Computed values

Task: estimate the PBEsol+SOC result for CrBa$_{2}$O$_{4}$ [#139].
Answer: net magnetic moment μ 0.29 Bohr magnetons per atom

Task: estimate the r2SCAN+SOC result for Fe$_{2}$Sr$_{2}$OS$_{2}$Cl$_{2}$ [#139] (under uniaxial strain of +2% in the [001] direction, other dimensions fixed).
Answer: net magnetic moment μ 0.89 Bohr magnetons per atom

Task: estimate the SCAN+rVV10 result for ZnIrBa$_{2}$O$_{6}$ [#225] (remark: not the ground state).
Answer: net magnetic moment μ 0.30 Bohr magnetons per atom

Q: What does TASK give for MnFr$_{2}$I$_{2}$Cl$_{4}$ [#139] (+1% (001) biaxial strain)?
A: The net magnetic moment μ is 0.33 Bohr magnetons per atom.

Q: What does LDA+SOC give for PtCuF$_{6}$ [#148]?
A: The net magnetic moment μ is 0.12 Bohr magnetons per atom.

Task: estimate the HSE06 result for RuFrF$_{6}$ [#166].
Answer: net magnetic moment μ 0.38 Bohr magnetons per atom

Task: estimate the PBEsol+SOC result for MoLi$_{2}$Br$_{6}$ [#148].
Answer: net magnetic moment μ 0.22 Bohr magnetons per atom

Q: What does PBEsol+SOC give for Sn$_{3}$CoRe$_{2}$ [#65] (keeping the Mn$_{2}$CoSn$_{3}$ lattice) (remark: doubtful: the result may owe much to the strain of another method's geometry)?
A: The net magnetic moment μ is 0.15 Bohr magnetons per atom.

Q: What does optB86b-vdW give for GaMnIr$_{2}$ [#123] (keeping the Ir$_{2}$ZnGa lattice)?
A: The net magnetic moment μ is 1.04 Bohr magnetons per atom.

Q: What does SCAN+rVV10 give for LaMn2AlGaC [P4mm]?
A: The net magnetic moment μ is 0.87 Bohr magnetons per atom.

Task: estimate the PBEsol result for NiCoRhTi [#47].
Answer: net magnetic moment μ 0.29 Bohr magnetons per atom

Task: estimate the r2SCAN+rVV10 result for NiCoPd$_{2}$Ca$_{2}$P$_{4}$ [#21].
Answer: net magnetic moment μ 0.15 Bohr magnetons per atom